* Fe4As2O9 in P21/c: PBE+U largest local spin magnetic moment μ_spin 4.290 μ_B
* NiO8Cl2, two-dimensional crystal: PBEsol largest local spin magnetic moment μ_spin 1.578 μ_B
* Ni3SiO5 in P4/nmm: r2SCAN largest local spin magnetic moment μ_spin 1.690 μ_B
* HgMnS2 in P3m1: r2SCAN (remark: not the ground state) largest local spin magnetic moment μ_spin 4.330 μ_B
* Fe2Mn2O7 in Fdd2: r2SCAN largest local spin magnetic moment μ_spin 3.850 μ_B
* K3Mn2NiO6 in P-1: PBE+U largest local spin magnetic moment μ_spin 3.820 μ_B
* Na2FeGaF7 in Imma: r2SCAN largest local spin magnetic moment μ_spin 3.690 μ_B
* LiFeC2O6 in R32, +1.5% uniaxial strain along [0001], other dimensions held: PBE largest local spin magnetic moment μ_spin 4.023 μ_B, E_strain 0.497 meV atom⁻¹, σ_uniaxial (tensile > 0) 1.609 GPa
* alpha-molybdenum(III) chloride, biaxially strained by -3.6% in the (001) plane: r²SCAN+rVV10 largest local spin magnetic moment μ_spin 1.440 μ_B
* LaTi2AlO6 in Pmn21: r2SCAN largest local spin magnetic moment μ_spin 0.815 μ_B
* KFe6Au4 in Fddd: PBE largest local spin magnetic moment μ_spin 2.840 μ_B
* Ba7FePt2O12 in R32: r2SCAN largest local spin magnetic moment μ_spin 3.620 μ_B
* SrCaRuO4 in I4mm: RPBE (remark: doubtful) largest local spin magnetic moment μ_spin 0.099 μ_B
* Re4Co3B4 in P4/mbm: PBE largest local spin magnetic moment μ_spin 0.140 μ_B
* BaVN2O8 in C2/m: PBE+U largest local spin magnetic moment μ_spin 1.070 μ_B
* Cr6Fe6B in Fd-3m: PBE largest local spin magnetic moment μ_spin 0.990 μ_B